Calculated properties

Task: estimate the DFT-r2SCAN result for GaPtCu2 (No. 123).
Answer: volume per atom 13 Å³ per atom

Q: What does r2SCAN+rVV10 shifted to the HSE06 gap give for LiC5H3O4N2·H2O (No. 1)?
A: The photon energy at which the direct absorption coefficient reaches 1 μm⁻¹ is 4.16 eV, the computed absorption onset relative to the band gap is 0.05 eV, the photon energy at which the direct absorption coefficient reaches 10 μm⁻¹ is 4.16 eV, the coefficient of direct absorption for 589 nm light is 0.00 per μm and the maximum theoretical PV efficiency for a 0.5-micrometer-thick absorber (direct absorption only) is 0.0 %.

Task: estimate the DFT-r2SCAN result for PbTl3Cs2 (No. 15).
Answer: Drude plasma energy ħΩ_p 3.23 eV, square root of the mean-square Fermi velocity 6.88 ×10⁵ m/s, ρλ 34.0 ×10⁻¹⁶ Ω m², lowest free-carrier plasma energy 0.43 eV, maximum Drude plasma frequency 5.54 eV and figure of merit ρλ along the optimal transport axis 11.7 ×10⁻¹⁶ Ω m²

Q: What does DFT-r2SCAN give for KNa3Pa4O12 (Im-3)?
A: The valence-band separation E_v1 − E_v2 is 0.00 eV.

Q: What does DFT-r2SCAN give for Y2WO12Se3 (No. 2)?
A: The average Bader volume per Y atom is 12.2 Å3, the average Bader volume per W atom is 9.3 Å3, the average Bader volume per Se atom is 13.2 Å3 and the average Bader volume per O atom is 13.6 Å3.

Task: estimate the r2SCAN+rVV10 result for SnBaAsO (No. 186) (remark: elastically unstable).
Answer: density 5.51 g/cc

Q: What does DFT-r2SCAN give for rock-salt hafnium carbide?
A: The density of electronic states at ε_F is 0.12 per eV per atom.

Task: estimate the DFT-r2SCAN result for Ba2AuZn3Ga4 (P-4m2) (remark: metallic, and in good metals electrons carry most of the heat).
Answer: B/G ratio 2.01, longitudinal wave speed c_L 3.60 km/s, transverse sound velocity 1.97 km/s, mean sound velocity v_m 2.19 km/s, Debye temperature θ_D 232 K and minimal lattice thermal conductivity (k_min) 0.53 W/(m·K)

Task: estimate the DFT-r2SCAN result for Na2HP3O9 (No. 2).
Answer: E above hull 0.0 meV/atom, cohesive energy of the solid 4.93 eV/atom and density 2.65 g/cc

Task: estimate the DFT-r2SCAN result for OsTl6F12 (No. 2).
Answer: absolute difference between majority- and minority-spin VBM energies 0.66 eV and opposite-spin CBM relative to the overall CBM 0.03 eV

Q: What does DFT-r2SCAN give for Ru2K3RbO8 (No. 164)?
A: The in-plane (ab) electron effective mass is 5.2 m_0 and the electron effective mass along c is 11 m_0.

Task: estimate the DFT-r2SCAN result for NiMgY (No. 12).
Answer: λ at the reflectance dip 480 nm and reflectance R(λ_dip) 52 %

Q: What does DFT-r2SCAN give for GaRh2Sc3 (No. 123)?
A: The real permittivity ε′ at 633 nm is -3.1 and the imaginary part of the dielectric function at 633 nm is 15.

Task: estimate the r2SCAN+rVV10 result for PuLiRbS3 (No. 11).
Answer: modulus of the Pu atomic spin moment with SO coupling 3.78 μ_B and net μ_spin (SOC) 3.86 μB per formula unit

Q: What does DFT-r2SCAN give for AuPtF6 (No. 2)?
A: The modulus of rigidity is 12.0 GPa, the tensile modulus is 32.4 GPa, the transverse contraction ratio is 0.35, the density is 7.52 g/cc, the bulk modulus of elasticity is 35.1 GPa and the A_U is 3.1.

Q: What does r2SCAN+U give for Na2AgPuI6 (R3)?
A: The centre of gravity of the occupied I 5p states with respect to the top of the valence band is -1.62 eV.